DFT results

With r²SCAN+U, we obtain for MnZrF$_{6}$ in R-3 a volumetric mass density of 3.28 g/cm^3 and an E$_{compound}$ − E$_{competing}$ phases of 16 meV atom⁻¹. Experimentally, it has a density of 3.18 g/cm³ (hexagonal, LiSbF6 type, X-ray density).

With r²SCAN+rVV10, we obtain for SmBiPo in P4/nmm a volumetric mass density of 9.92 g/cm^3, an E$_{compound}$ − E$_{competing}$ phases of 333 meV atom⁻¹ and a DOS(E$_{F}$) of 0.51 per eV per atom.

Calculations on Co$_{2}$NiPt in P4/mmm with r²SCAN yield a volumetric mass density of 12.81 g/cm^3, an E$_{compound}$ − E$_{competing}$ phases of 7 meV atom⁻¹, a cohesive energy (E$_{coh}$) of 5.05 eV atom⁻¹ and a DOS(E$_{F}$) of 0.67 per eV per atom.

Calculations on Bi$_{2}$CuO$_{2}$I$_{3}$ in P2$_{1}$/m with r²SCAN+rVV10 yield a volumetric mass density of 7.22 g/cm^3, an E$_{compound}$ − E$_{competing}$ phases of 23 meV atom⁻¹ and a cohesive energy (E$_{coh}$) of 3.26 eV atom⁻¹.

With r²SCAN+rVV10, we obtain for CaC3Cl2 in P-3m1 a volumetric mass density of 2.16 g/cm^3, an E$_{compound}$ − E$_{competing}$ phases of 31 meV atom⁻¹, a cohesive energy (E$_{coh}$) of 6.03 eV atom⁻¹ and a DOS(E$_{F}$) of 0.00 per eV per atom.

Calculations on BeSiO3 in R-3c with GGA-PBE yield a volumetric mass density of 3.77 g/cm^3, an E$_{compound}$ − E$_{competing}$ phases of 288 meV atom⁻¹ and a cohesive energy (E$_{coh}$) of 6.01 eV atom⁻¹.

Calculations on Mn$_{2}$Sc$_{7}$S$_{10}$ in C2/m with r²SCAN yield a volumetric mass density of 3.53 g/cm^3, an E$_{compound}$ − E$_{competing}$ phases of 46 meV atom⁻¹, a cohesive energy (E$_{coh}$) of 5.31 eV atom⁻¹ and a DOS(E$_{F}$) of 0.39 per eV per atom.

With r²SCAN+rVV10, we obtain for LiMnP in P4/nmm a volumetric mass density of 3.22 g/cm^3 and a cohesive energy (E$_{coh}$) of 3.62 eV atom⁻¹. When LiMnP (LiMnP type, P4/nmm) is measured, the density is 3.05 g/cm³ (measured density).

With GGA-PBE, we obtain for Na$_{2}$CuF$_{4}$ in P2$_{1}$/c a volumetric mass density of 3.38 g/cm^3, an E$_{compound}$ − E$_{competing}$ phases of -13 meV atom⁻¹ and a cohesive energy (E$_{coh}$) of 3.71 eV atom⁻¹.

Calculations on LiAgV$_{2}$O$_{6}$ in C2 (without spin polarization) with r²SCAN yield a volumetric mass density of 3.89 g/cm^3 and a cohesive energy (E$_{coh}$) of 5.27 eV atom⁻¹.

Calculations on NbIrSb in F-43m with GGA-PBE yield a volumetric mass density of 11.07 g/cm^3, an E$_{compound}$ − E$_{competing}$ phases of 120 meV atom⁻¹, a cohesive energy (E$_{coh}$) of 5.98 eV atom⁻¹ and a DOS(E$_{F}$) of 1.22 per eV per atom.

Calculations on Bi$_{2}$SnTe$_{4}$ in R-3m with GGA-PBE yield a volumetric mass density of 7.06 g/cm^3, an E$_{compound}$ − E$_{competing}$ phases of -4 meV atom⁻¹ and a cohesive energy (E$_{coh}$) of 2.81 eV atom⁻¹. When Bi2SnTe4 (R-3m) is measured, the density is 7.49 g/cm³ (trigonal, calculated from lattice parameters).

Calculations on Se in P3$_{1}$21 with r²SCAN+D3 yield a volumetric mass density of 5.92 g/cm^3, an E$_{compound}$ − E$_{competing}$ phases of 205 meV atom⁻¹ and a DOS(E$_{F}$) of 0.11 per eV per atom. Measurements on Se (phase not stated) find a density of 4.79 g/cm³ (at STP).

Calculations on Fe2BeGa in I4/mmm with r²SCAN yield a volumetric mass density of 6.92 g/cm^3, an E$_{compound}$ − E$_{competing}$ phases of 60 meV atom⁻¹, a cohesive energy (E$_{coh}$) of 4.09 eV atom⁻¹ and a DOS(E$_{F}$) of 0.51 per eV per atom.

Calculations on La$_{2}$Cu$_{6}$Zn$_{11}$ in R-3m with r²SCAN yield a volumetric mass density of 7.79 g/cm^3, a cohesive energy (E$_{coh}$) of 2.72 eV atom⁻¹ and a DOS(E$_{F}$) of 0.42 per eV per atom.

Calculations on hexagonal VB$_{2}$ with r²SCAN yield a volumetric mass density of 5.18 g/cm^3, a cohesive energy (E$_{coh}$) of 6.46 eV atom⁻¹ and a DOS(E$_{F}$) of 0.394 per eV per atom. When VB2 (P6/mmm) is measured, the density is 5.066 g/cm³ (hexagonal) and the cohesive energy is 438.2 kcal/mol (derived from formation enthalpy at 298 K).

Calculations on LaOs$_{3}$Si$_{2}$ in P6/mmm with r²SCAN yield a volumetric mass density of 12.51 g/cm^3, an E$_{compound}$ − E$_{competing}$ phases of 234 meV atom⁻¹, a cohesive energy (E$_{coh}$) of 6.67 eV atom⁻¹ and a DOS(E$_{F}$) of 0.37 per eV per atom.

With r²SCAN+rVV10, we obtain for ordered YI$_{0.5}$Cl$_{2.5}$ in Amm2 a volumetric mass density of 2.99 g/cm^3, an E$_{compound}$ − E$_{competing}$ phases of 104 meV atom⁻¹ and a cohesive energy (E$_{coh}$) of 4.50 eV atom⁻¹.

With r²SCAN, we obtain for Th$_{6}$FeGe$_{3}$ in Immm a volumetric mass density of 10.50 g/cm^3, an E$_{compound}$ − E$_{competing}$ phases of 96 meV atom⁻¹, a cohesive energy (E$_{coh}$) of 5.67 eV atom⁻¹ and a DOS(E$_{F}$) of 0.89 per eV per atom.

With r²SCAN, we obtain for EuGaSn in P6$_{3}$/mmc a volumetric mass density of 7.07 g/cm^3, an E$_{compound}$ − E$_{competing}$ phases of -37 meV atom⁻¹, a cohesive energy (E$_{coh}$) of 3.43 eV atom⁻¹ and a DOS(E$_{F}$) of 0.23 per eV per atom.

Calculations on CeTa$_{4}$B$_{4}$C in Immm with GGA-PBE yield a volumetric mass density of 12.19 g/cm^3, an E$_{compound}$ − E$_{competing}$ phases of 178 meV atom⁻¹, a cohesive energy (E$_{coh}$) of 7.50 eV atom⁻¹ and a DOS(E$_{F}$) of 0.44 per eV per atom.

With r²SCAN+U, we obtain for Cs$_{6}$Co$_{4}$O$_{11}$ in C2/m a volumetric mass density of 4.23 g/cm^3 and an E$_{compound}$ − E$_{competing}$ phases of 64 meV atom⁻¹.

With r²SCAN, we obtain for Mg$_{2}$(PO$_{4}$)Cl in Pna2$_{1}$ a volumetric mass density of 2.85 g/cm^3, an E$_{compound}$ − E$_{competing}$ phases of 3 meV atom⁻¹ and a cohesive energy (E$_{coh}$) of 5.16 eV atom⁻¹.

Calculations on KNaMnI$_{4}$ in I-4 with r²SCAN yield a volumetric mass density of 2.91 g/cm^3, an E$_{compound}$ − E$_{competing}$ phases of 64 meV atom⁻¹ and a cohesive energy (E$_{coh}$) of 2.66 eV atom⁻¹.

Calculations on Li$_{2}$TiS$_{3}$ in C2/m with r²SCAN yield a volumetric mass density of 2.66 g/cm^3 and a cohesive energy (E$_{coh}$) of 4.34 eV atom⁻¹.

With r²SCAN, we obtain for La4Cu3MoO12 in Im-3m a volumetric mass density of 7.06 g/cm^3, an E$_{compound}$ − E$_{competing}$ phases of 188 meV atom⁻¹, a cohesive energy (E$_{coh}$) of 5.76 eV atom⁻¹ and a DOS(E$_{F}$) of 0.29 per eV per atom.

Calculations on PbHfS3 in Pnma with GGA-PBE yield a volumetric mass density of 6.41 g/cm^3, an E$_{compound}$ − E$_{competing}$ phases of 4 meV atom⁻¹ and a cohesive energy (E$_{coh}$) of 4.87 eV atom⁻¹. Experimentally, it has a density of 6.84 g/cm³ (orthorhombic, X-ray density).

Calculations on TlZn4AsSe4 in Imm2 with r²SCAN+rVV10 yield a volumetric mass density of 5.94 g/cm^3, an E$_{compound}$ − E$_{competing}$ phases of 69 meV atom⁻¹ and a cohesive energy (E$_{coh}$) of 2.90 eV atom⁻¹.

With rev-vdW-DF2, we obtain for ZrNF in R-3m a volumetric mass density of 5.15 g/cm^3 and an E$_{compound}$ − E$_{competing}$ phases of 114 meV atom⁻¹.

With r²SCAN, we obtain for Ba$_{2}$ZnBi$_{2}$ in Ibam a volumetric mass density of 6.62 g/cm^3, an E$_{compound}$ − E$_{competing}$ phases of -49 meV atom⁻¹ and a cohesive energy (E$_{coh}$) of 2.96 eV atom⁻¹.

Calculations on Ba$_{3}$InO$_{3}$N in R3m with r²SCAN+rVV10 yield a volumetric mass density of 6.39 g/cm^3, an E$_{compound}$ − E$_{competing}$ phases of 266 meV atom⁻¹ and a cohesive energy (E$_{coh}$) of 4.73 eV atom⁻¹.

Calculations on ZnMn$_{2}$O$_{4}$ in I4$_{1}$/a with r²SCAN+U yield a volumetric mass density of 5.30 g/cm^3. As measured, ZnMn2O4 (hetaerolite, tetragonal, I41/amd) has a density of 5.18 g/cm³ (specific gravity of mineral).